Computed values

formula & symmetry & functional & result \\
\hline
triclinic AlGa$_{2}$SbTe$_{6}$ & P1 & r2SCAN+rVV10 & density 5.39 g/cc; formation energy with respect to competing phases 22 meV atom⁻¹; cohesion energy 3.10 eV per atom \\
monoclinic Co$_{2}$La$_{3}$C$_{3}$ & Cm & r²SCAN & density 6.59 g/cc; formation energy with respect to competing phases 108 meV atom⁻¹; cohesion energy 5.65 eV per atom; DOS at the Fermi level 0.51 per eV per atom \\